Calculated properties

Cu2ZnGeS2Se2 (space group Fmm2), neutral Cu-on-S antisite, 40-atom cell, from the pure elements
functional: r²SCAN+D3(BJ)-ATM
remark: doubtful: it includes the strain energy of another functional's geometry
formation energy E_f: 3.42 eV

Pd-Cu-Sn compound Pd5CuSn2 (space group Pbam), neutral antisite tin on the palladium sublattice (site 2 of 3), relative to the pure elements, supercell of 32 atoms
functional: HSE06
remark: doubtful: it includes the strain energy of another functional's geometry
formation energy E_f: 1.34 eV

ordered Hf0.25Ti0.75Zn (space group P4/mmm), neutral antisite hafnium on the titanium sublattice (site 1 of 2), relative to the pure elements, supercell of 32 atoms
functional: HSE06
remark: doubtful: it includes the strain energy of another functional's geometry
formation energy E_f: 0.02 eV

ordered Cd0.75Hg0.25S (space group P1), neutral cadmium vacancy defect (site 6 of 6), relative to the pure elements, supercell of 32 atoms
functional: r²SCAN+D3(BJ)+SOC
remark: doubtful: it includes the strain energy of another functional's geometry
formation energy E_f: 4.54 eV

NaCeSe2 (space group R-3m), neutral Ce vacancy, 28-atom cell, from the pure elements
functional: r2SCAN
remark: doubtful: it includes the strain energy of another functional's geometry
formation energy E_f: 6.25 eV

rubidium thallium sulfide (RbTlS) (space group R3m), neutral hydrogen at an interstitial site, relative to the pure elements, supercell of 36 atoms
functional: AM05
remark: doubtful: it includes the strain energy of another functional's geometry
formation energy E_f: 1.31 eV

GeGa4Se7 (space group Pc), neutral Ge vacancy, 48-atom cell, from the pure elements
functional: HSE06
remark: doubtful: it includes the strain energy of another functional's geometry
formation energy E_f: 2.26 eV

Sr-Ir-Zn compound SrIr4Zn8 (space group C2/m), neutral nitrogen at an interstitial site, relative to the pure elements, supercell of 26 atoms
functional: PET-OMat-S (machine-learned potential)
formation energy E_f: 1.48 eV

calcium plutonium oxide (CaPuO4) (space group R-3m), neutral oxygen vacancy defect (10-fold site), relative to the pure elements, supercell of 24 atoms
functional: r2SCAN
formation energy E_f: -0.40 eV

Ga3AlP2Sb2 (space group C2), neutral Al vacancy, 32-atom cell, from the pure elements
functional: PBEsol
formation energy E_f: 2.84 eV

zirconium tungsten nitride (Zr3W3N4) (space group C2), neutral tungsten vacancy defect (site 1 of 2), relative to the pure elements, supercell of 30 atoms
functional: PBEsol
formation energy E_f: 0.90 eV

Hg3Zn5S4Te4 (space group Pm), neutral mercury vacancy defect (next to 4 S), relative to the pure elements, supercell of 32 atoms
functional: PBEsol
remark: doubtful
formation energy E_f: 1.63 eV